Ga4Al2P3N3 [C222] by PET-OMAD-S+D3(BJ) (machine-learned potential) → heat of formation -0.54 eV per atom